Computed values

1. silicon carbide (SiC) (P6$_{3}$mc, hexagonal), Si-site Fe impurity at the basal 90° Shockley partial dislocation with C core, 4H polytype, Burgers vector 1/3⟨1-100⟩, line along ⟨11-20⟩, glide plane (0001), core structure: glide set, with the double-period reconstruction, one defect per 12.3 Å of line: r2SCAN (remark: this method missed its lab check in Si) binding energy to the dislocation (positive = attractive) for a mid-gap Fermi level, charge state 0 at the core and -1 in the bulk 0.85 eV, binding energy to the dislocation in charge state 0 (positive = attractive) 1.31 eV, binding energy to the dislocation in charge state -1 (positive = attractive) 0.77 eV, binding energy to the dislocation in charge state -2 (positive = attractive) 0.93 eV
2. zinc oxide (ZnO) (P6$_{3}$mc, hexagonal), cadmium on the zinc sublattice at a threading edge dislocation with b = 1/3⟨11-20⟩, Burgers vector 1/3⟨11-20⟩, line along [0001], glide plane (1-100), core structure: 8 ring, one defect per 10.4 Å of line: r2SCAN (remark: this method missed its lab check in Si) segregation energy to the dislocation with E$_{F}$ at VBM + 0.18 eV, sign chosen so that positive means attraction 0.89 eV, segregation energy to the dislocation with E$_{F}$ at VBM + 1.19 eV, sign chosen so that positive means attraction 0.89 eV
3. Si (Fd-3m), interstitial Zn at the 90° Shockley partial, Burgers vector 1/6⟨112⟩, line along ⟨110⟩, glide plane (111), core structure: glide set, with the single-period reconstruction, one defect per 15.4 Å of line: r2SCAN (remark: this method missed its lab check; the clean core has a lower form, which was corrected for) binding energy to the dislocation (positive = attractive) for a mid-gap Fermi level, charge state 0 at the core and +1 in the bulk 0.98 eV, binding energy to the dislocation in charge state +2 (positive = attractive) 0.65 eV, binding energy to the dislocation in charge state +1 (positive = attractive) 0.72 eV, binding energy to the dislocation in charge state 0 (positive = attractive) 0.99 eV
4. Ge (Fd-3m), Pd on Ge's site at the perfect screw dislocation, Burgers vector 1/2⟨110⟩, line along ⟨110⟩, core structure: glide set, reconstructed with a double period, one defect per 16.1 Å of line: dielectric-dependent r2SCAN hybrid on r2SCAN geometries (remark: the same calculation in r2SCAN missed its lab check in Si; an electronic state is unsure) binding energy to the dislocation in charge state 0 (positive = attractive) 1.43 eV
5. gallium phosphide (GaP) (F-43m, cubic), Ni on Ga's site at the P core of the perfect 60° dislocation, Burgers vector 1/2⟨110⟩, line along ⟨110⟩, glide plane (111), core structure: glide set, with a 5/7 ring and a single period, one defect per 15.4 Å of line: HSE06 on r2SCAN geometries (remark: the same calculation in r2SCAN missed its lab check in Si; includes the potential of a charged line, which depends on the cell) binding energy to the dislocation (positive = attractive) for a mid-gap Fermi level, charge state +1 at the core and -1 in the bulk 0.54 eV, binding energy to the dislocation in charge state -1 (positive = attractive) 0.38 eV
6. niobium (Nb) (Im-3m, cubic), C interstitial at the 1/2⟨111⟩ screw dislocation, Burgers vector 1/2⟨111⟩, line along ⟨111⟩, one defect per 8.5 Å of line: RPBE on PBEsol geometries (remark: the same calculation in r2SCAN missed its lab check in other metals) binding energy to the dislocation (positive = attractive) 0.22 eV
7. indium phosphide (InP) (F-43m, cubic), Si_P at the perfect screw dislocation, Burgers vector 1/2⟨110⟩, line along ⟨110⟩, core structure: glide set, reconstructed with a double period, one defect per 16.7 Å of line: dielectric-dependent r2SCAN hybrid on r2SCAN geometries (remark: the same calculation in r2SCAN missed its lab check in Si; the core shifts or is rebuilt, so it depends on the defects' spacing) binding energy to the dislocation (positive = attractive) for a mid-gap Fermi level, charge state +1 at the core and -1 in the bulk 0.82 eV
8. aluminum arsenide (AlAs) (F-43m, cubic), Al-site Si in the core of the 30° Al-core Shockley partial, Burgers vector 1/6⟨112⟩, line along ⟨110⟩, glide plane (111), core structure: glide set, with its core atoms paired along the line, one defect per 16.1 Å of line: HSE06 on r2SCAN geometries (remark: the same calculation in r2SCAN missed its lab check in Si; includes the potential of a charged line, which depends on the cell) binding energy to the dislocation in charge state +1 (positive = attractive) 1.07 eV
9. aluminum antimonide (AlSb) (F-43m, cubic), substitutional Cd on the Al site at the Sb-core 90° Shockley partial, Burgers vector 1/6⟨112⟩, line along ⟨110⟩, glide plane (111), core structure: glide set, with the double-period reconstruction, one defect per 17.5 Å of line: r2SCAN (remark: this method missed its lab check in Si; includes the potential of a charged line, which depends on the cell) binding energy to the dislocation in charge state -1 (positive = attractive) 0.63 eV
10. W (Im-3m), P on W's site at the ⟨100⟩ edge dislocation, Burgers vector ⟨100⟩, line along ⟨011⟩, glide plane (011), one defect per 8.9 Å of line: PBEsol (remark: the same calculation in r2SCAN missed its lab check) binding energy to the dislocation (positive = attractive) 3.18 eV
11. gallium antimonide (GaSb) (F-43m, cubic), substitutional Mg on the Ga site at the Sb-core 90° Shockley partial, Burgers vector 1/6⟨112⟩, line along ⟨110⟩, glide plane (111), core structure: glide set, with the double-period reconstruction, one defect per 17.3 Å of line: HSE06 on r2SCAN geometries (remark: the same calculation in r2SCAN missed its lab check in Si; includes the potential of a charged line, which depends on the cell; an electronic state is unsure) binding energy to the dislocation in charge state -1 (positive = attractive) 0.64 eV
12. gallium arsenide (GaAs) (F-43m, cubic), substitutional P on the Ga site at the As-core 30° Shockley partial, Burgers vector 1/6⟨112⟩, line along ⟨110⟩, glide plane (111), core structure: glide set, with its core atoms paired along the line, one defect per 16.0 Å of line: HSE06 on r2SCAN geometries (remark: the same calculation in r2SCAN missed its lab check in Si) binding energy to the dislocation (positive = attractive) for a mid-gap Fermi level, charge state 0 at the core and +2 in the bulk 0.82 eV, binding energy to the dislocation in charge state +2 (positive = attractive) 0.11 eV, binding energy to the dislocation in charge state 0 (positive = attractive) 1.08 eV
13. platinum (Pt) (Fm-3m, cubic), Pd_Pt at the 60° 1/2⟨110⟩ dislocation, Burgers vector 1/2⟨110⟩, line along ⟨110⟩, glide plane (111), one defect per 8.3 Å of line: r2SCAN on PBEsol geometries (remark: this method missed its lab check in other metals) binding energy to the dislocation (positive = attractive) 0.05 eV
14. gallium nitride (GaN) (P6$_{3}$mc, hexagonal), beryllium on the gallium sublattice at a threading mixed dislocation with b = 1/3⟨11-23⟩, Burgers vector 1/3⟨11-23⟩, line along [0001], glide plane (1-100), lowest core structure found, one defect per 10.4 Å of line: dielectric-dependent r2SCAN hybrid on r2SCAN geometries (remark: the same calculation in r2SCAN missed its lab check in Si; may not be converged with the cell's size) binding energy to the dislocation in charge state -1 (positive = attractive) 1.73 eV
15. aluminum nitride (AlN) (P6$_{3}$mc, hexagonal), interstitial Na at the threading mixed (a+c) dislocation, Burgers vector 1/3⟨11-23⟩, line along [0001], glide plane (1-100), lowest core structure found, one defect per 10.0 Å of line: HSE06 on r2SCAN geometries (remark: the same calculation in r2SCAN missed its lab check in Si; the core shifts or is rebuilt, so it depends on the defects' spacing; may not be converged with the cell's size) binding energy to the dislocation in charge state +1 (positive = attractive) 3.77 eV, binding energy to the dislocation in charge state -1 (positive = attractive) 8.24 eV
16. AlP (F-43m), interstitial Zn at the Al core of the 30° Shockley partial, Burgers vector 1/6⟨112⟩, line along ⟨110⟩, glide plane (111), core structure: glide set, with its core atoms paired along the line, one defect per 15.5 Å of line: r2SCAN (remark: this method missed its lab check in Si; includes the potential of a charged line, which depends on the cell) segregation energy to the dislocation with E$_{F}$ at VBM + 1.04 eV, sign chosen so that positive means attraction 1.16 eV, segregation energy to the dislocation with E$_{F}$ at VBM + 1.85 eV, sign chosen so that positive means attraction 1.16 eV
17. cadmium telluride (CdTe) (F-43m, cubic), Te vacancy at the Te-core 30° Shockley partial, Burgers vector 1/6⟨112⟩, line along ⟨110⟩, glide plane (111), lowest core structure found, one defect per 18.5 Å of line: r2SCAN (remark: this method missed its lab check in Si; includes the potential of a charged line, which depends on the cell) binding energy to the dislocation in charge state +2 (positive = attractive) 1.66 eV